DFT results

tetragonal Cl2FSn in No. 139, under 6 GPa | HSE06 | cell parameter a 7.113 Å | c 8.366 Å | density 3.274 g/cm3 | ⟨dNN⟩ 2.207 Å | d_min(Cl–first shell) 2.376 Å | first-shell Cl bond distance (max.) 2.376 Å
monoclinic Cd2Hg2S2Se3Zn in No. 8 | HSE06 | cell parameter a 14.02 Å | b 4.195 Å | c 10.36 Å | density 6.221 g/cm3 | ⟨dNN⟩ 2.524 Å | cell angle beta (conventional cell) 119.5 deg